Computed values

amorphous HfO2 with an amorphous La2O3 overlayer, O atom (bonded to 1 Hf at 1.92 Å and 2 La at 2.28 to 2.33 Å; 0.9 Å into the amorphous HfO2 from the interface) in a stack by r2SCAN ΔSCF on HSE06 geometries (remark: atoms' shifts narrowly missed their lab check; one small model of the interface; includes this model's interface dipole) -> core-level O 1s binding-energy shift (relative to the mean line inside the amorphous La2O3) 0.71 eV
In_3/m-HfO2(-111) (clean surface), lowest-energy geometry found, no chemical reaction with the support by PBEsol (remark: the same calculation in r2SCAN+rVV10 missed its lab check) -> binding energy per atom against isolated adatoms (positive if bound) 0.46 eV, energy to detach one atom as an isolated adatom 0.74 eV, binding energy per atom against free atoms (positive if bound) 1.87 eV
β-Si3N4 (space group P63/m), C on Si's site next to C on Si's site, charge +1, Cs symmetry by PBEsol at r2SCAN's lattice -> mean distance from C to 3 N neighbours (for the defect's C with the shorter distance to its nearest N) 1.393 Å, bond length C-N (the 4th shortest at the defect) 1.447 Å
ZrO2:Ge,Ti (3.12 and 3.12 cat%, respectively) in the monoclinic P21/c phase, fully relaxed, single Zr30GeTiO64 SQS by r2SCAN (remark: not checked against measurements) -> shortest edge of the pseudocubic cell 5.140 Å, middle edge of the pseudocubic cell 5.180 Å, longest edge of the pseudocubic cell 5.349 Å
the first transition state in the aqueous cleavage of the Si-Ge bond of Si(GeH3)2(OH)-GeH3 (a cluster model of SiGe) by F⁻, 3 further explicit waters, etchant at 1 mol/L, associative path; at this point: Si-F forms by ωB97M-V/SMD//B3LYP-D4 -> Si-Ge Wiberg bond order (bond to the leaving group) 0.92, intrinsic atomic orbital charge on the central Si 0.78 e, intrinsic atomic orbital charge on the leaving Ge 0.18 e, Si-F Wiberg bond order (forming bond) 0.19
α-beryllium monoxide, Li-for-Be substitution, -1 charge state, 1 × 10²⁰ defects per cm³, excluding phonon scattering by free carriers by r2SCAN + T-matrix and Boltzmann transport (remark: this method missed its lab check on dopants that give free carriers; the defect's scattering is probably a little low) -> lattice thermal conductivity at 300 K (perpendicular to c) 232 W/(m K), lattice thermal conductivity at 300 K (along c) 237 W/(m K)
the aqueous cleavage of the Ga-P bond of Ga(OH)2(H2O)-PH2 (a cluster model of GaP) by HF, no further explicit waters, etchant at 1 mol/L, a path on which the metal first binds the new group by B3LYP-D4/C-PCM (remark: this method missed its lab check; the metal has fewer neighbors than in many solids, so may react far more easily than its film; the metal may hold too few waters; ωB97M-V's barriers on metals are below measured ones) -> Gibbs energy rise at 25 °C (between the two points that set ωB97M-V's barrier) 70.7 kJ/mol
surface reaction Al(C2H5)3I* + TiI3* → Al(C2H5)2I* + Ti(C2H5)I3* on the Al-terminated γ-TiAl(110) surface by rev-vdW-DF2 (remark: this method missed its lab check; the program warned about an electronic state; only an estimate, as no saddle converged) -> activation barrier from the separately adsorbed reactants 0.32 eV
an isolated pair of neutral Ge and Se atoms, lowest electronic state found, relative to the separate atoms by scalar-relativistic ωB97M-V (remark: not checked against measurements) -> interaction energy (0.6 Å apart) 974.0 eV, interaction energy (0.7 Å apart) 555.0 eV, interaction energy (0.8 Å apart) 314.2 eV, interaction energy (0.9 Å apart) 186.5 eV, interaction energy (1 Å apart) 115.1 eV, interaction energy (1.1 Å apart) 72.55 eV
bond cleavage in MoO2Cl* yielding MoO2* and Cl* on the Mo/N-terminated (001) facet of β-phase Mo2N by optB88-vdW//rev-vdW-DF2 (remark: this method puts whole depositions too far uphill) -> reaction energy (each species adsorbed separately) -0.34 eV
the transition state of the gas-phase protolysis Pt(CH3)3Cp + HCl → Pt(CH3)2CpCl + CH4, singlet path, step 2 of 2 by ωB97X-D3(BJ) -> Pt-C distance (bond that the reaction breaks) 2.48 Å, Pt-C Mayer bond order (bond that the reaction breaks) 0.37, H-Cl distance (bond that the reaction breaks) 2.24 Å, H-Cl Mayer bond order (bond that the reaction breaks) 0.17, Pt-Cl distance (bond that the reaction forms) 3.28 Å, Pt-Cl Mayer bond order (bond that the reaction forms) 0.23
Al on Ti's site in a stack of amorphous SiO2 between TiN(001) electrodes with 1.7 more O per nm², in the electrode's outer plane at interface 1, at a site bonded to 5 N, 8.6×10¹³ per cm² by r2SCAN (remark: one site in one model; only its sign was checked against measurements) -> shift of the electron barrier (positive if the effective work function rises) -0.01 eV
bare W(110), HfCl4 adsorbed on a full inhibitor layer of (dimethylamino)trimethylsilane (bound by SiMe3(NMe2) → SiC5H14N* + ½ H2; 2.0 per nm²), less one molecule per cell,, 1.48 nm² cell by r2SCAN+rVV10 -> shortest distance from the molecule's Cl to the surface's W 2.53 Å, shortest distance from the molecule's Hf to the surface's W 2.74 Å, height of the precursor's Hf above the undisturbed layer's top heavy atom -2.4 Å, net Bader charge of the adsorbed molecule -0.87 e
gas-phase dissociative ionization e⁻ + WCl5(OMe2) → WCl4(OMe2)⁺ + Cl + 2 e⁻ by ωB97M-V//ωB97X-D3(BJ) (remark: not checked against measurements) -> thermochemical threshold energy at 0 K 10.21 eV
AlH* on Al/Sc-terminated Al3Sc(111) by optB88-vdW//rev-vdW-DF2 (remark: the same calculation in rev-vdW-DF2 missed its lab check) -> formation energy (against Al(s) and H2(g)) -0.22 eV
monoclinic (P21/c) HfO2 with Sc on 6.25% of the cation sites and Nb on 6.25% of the cation sites, stress-free, one quasi-random Hf28Sc2Nb2O64 cell by r2SCAN+rVV10 -> monoclinic angle 99.3 degrees, volume per cation site 34.03 Å³
gas-phase reaction Mo(CO)5 + C6H5OH → MoH(OC6H5)(CO)5, second reactant: a molecular model of a phenolic hydroxyl; surface modeled: an oxidised carbon mask, or a resist by transition-state theory with Eckart tunneling on r2SCAN-D4//ωB97X-D3(BJ) (remark: not checked against measurements) -> log10 of the rate constant in cm³ molecule⁻¹ s⁻¹ (100 °C, high-pressure limit) -25.4, log10 of the rate constant in cm³ molecule⁻¹ s⁻¹ (200 °C, high-pressure limit) -23.3, log10 of the rate constant in cm³ molecule⁻¹ s⁻¹ (300 °C, high-pressure limit) -21.9, log10 of the rate constant in cm³ molecule⁻¹ s⁻¹ (400 °C, high-pressure limit) -20.8
hydrolysis of the Si–C bond of SiF3-CH3 (a low-k organosilicate cluster model) in aqueous solution, 2 additional explicit water molecules, pure water, associative pathway, not the lowest one found by LC-ωPBE-D3(BJ)/SMD//B3LYP-D4 (remark: this method missed its lab check) -> Gibbs energy barrier at 25 °C (largest rise from the reactants or any minimum reached first) 159.6 kJ/mol
gaseous FeI2(CO), name: carbonyldiiodoiron by ωB97M-V//ωB97X-D3(BJ) -> ground-state spin multiplicity 5
3C-SiC (space group F-43m), Pt on Si's site, charge +2, no free-carrier scattering, 1e20 defects/cm³ by HSE06 (partly with r2SCAN force constants) + T-matrix and Boltzmann transport (remark: the same calculation in r2SCAN missed its lab check on dopants that give free carriers; the defect's scattering is probably a little low; from a small supercell, whose images affect the defect strongly) -> mean phonon-defect scattering rate (2 THz) 5.3 ns⁻¹, mean phonon-defect scattering rate (3 THz) 240 ns⁻¹, mean phonon-defect scattering rate (4 THz) 330 ns⁻¹, mean phonon-defect scattering rate (6 THz) 58 ns⁻¹, mean phonon-defect scattering rate (8 THz) 73 ns⁻¹, mean phonon-defect scattering rate (12 THz) 90 ns⁻¹
free pair of neutral lithium and cobalt atoms, most stable electronic state found, E = 0 for the dissociated atoms by scalar-relativistic PBE0 (remark: not checked against measurements) -> interaction energy (0.7 Å apart) 59.74 eV, interaction energy (0.8 Å apart) 34.85 eV, interaction energy (0.9 Å apart) 20.80 eV, interaction energy (1 Å apart) 12.80 eV, interaction energy (1.1 Å apart) 8.011 eV, interaction energy (1.2 Å apart) 5.192 eV
ring fragment cyclo[CH(SiH3)CHCHCHCH] adsorbed on the Si-terminated NiSi2(111) facet by r2SCAN+rVV10//rev-vdW-DF2 (remark: the same calculation in rev-vdW-DF2 missed its lab check on binding energies) -> harmonic free energy of adsorption at 10 Pa (200 °C) -0.07 eV, harmonic free energy of adsorption at 10 Pa (300 °C) 0.22 eV, harmonic free energy of adsorption at 10 Pa (400 °C) 0.50 eV
N dangling bond (backed by three Ga) with S in place of the N near the interface of Al2SiO5 on GaN(0001), d = 1.2 Å into GaN, interface 2: N-polar GaN(000-1)/Al2SiO5 by HSE06 (remark: one site in one model; this method missed its lab check) -> transition level above valence band of GaN (+1/0) 1.00 eV
GeAsSe (space group Pnna), interstitial Al atom by r2SCAN+rVV10 with HSE06 band edges (remark: a lower state may be missing; an unsure finite-size correction) -> zero phonon line (hole capture at charge +2) 1.37 eV, relaxation energy (hole capture at charge +2) 0.20 eV, mean phonon energy (hole capture at charge +2) 20 meV, lower bound on the Huang Rhys factor (hole capture at charge +2) 9.8, classical barrier to nonradiative capture (hole capture at charge +2) 1.70 eV, emission width at 300 K (hole capture at charge +2) 0.25 eV
clean copper (100) surface, ordered monolayer of the phosphonic acid C2H7O3P (R-PO(OH)2 → RPO3H* + ½ H2, R = ethyl) by optB88-vdW on rev-vdW-DF2 geometries (remark: this kind of calculation missed its lab check; at one density or more, a proton has passed between the heads, so the equation gives their average form) -> packing density with the lowest energy per molecule (out of 3.94, 4.51 and 5.26) 5.26 molecules/nm²
bare Rh(111) surface, C atom (in CH3In; bonded to 3 H and In) of reacted InMe3 (split into CH3In (on Rh) and 2 × CH3 (on Rh)), θ = 1.01 nm⁻² by r2SCAN ΔSCF on r2SCAN+rVV10 geometries (remark: its lab check passed, but had no case like this; other products may be lower; a charge-transfer final state, so the main line may lie higher) -> core-level C 1s binding energy (from the Fermi level, calibrated to one measured line) 283.72 eV
gaseous CH2NH2, name: aminomethyl radical by ωB97M-V without VV10//ωB97X-D3(BJ) -> dipole moment 1.16 D
the gas-phase dissociation SnCl3(acac)⁻ → SnCl3 + acac⁻, acac: acetylacetonato by ωB97M-V//ωB97X-D3(BJ) (remark: not checked against measurements) -> dissociation energy at 0 K 2.37 eV
rearranged OH-bearing amorphous Al2O3 slab with 3.6 Br atoms per nm² in place of OH, reaction OH(surface) + HBr(g) → Br(surface) + H2O(g), lateral cell area of 1.11 nm² by r2SCAN+rVV10 (remark: not checked against measurements; a rebuilt layer, which a real surface needn't reach; one patch of a glass that a learned potential made) -> mean reaction energy (from zero up to this coverage) -0.15 eV, mean reaction energy (from 1.8 per nm² up to this coverage) -0.07 eV
Al at the coincidence-site interface joining Cu(001) to TiN(001), most stable site, solute coverage 1 atom per 0.83 nm², 13:9 coincidence cell, 33.7° rotation, TiN strained 1.5% and 1.5% by r2SCAN (remark: an idealized interface, with no sites tried inside the TiN) -> shortest Al-Cu distance from the solute 2.48 Å, Bader charge of the Al solute 1.58 e, Voronoi volume of the Al solute 13.6 Å³
Si (elemental silicon), Ta substitutional, μ_tot(q = 0) = 1 μB, μ_tot(q = -1) = 2 μB by r2SCAN -> mass-weighted displacement ΔQ between the charge states (0/-1) 0.61 amu^½ Å, largest displacement of an atom between the charge states (0/-1) 0.02 Å
anatase titanium(IV) oxide (space group I41/amd), Pt-for-Ti substitution by HSE06 (remark: a further charge may be stable) -> lowest stable charge -2 e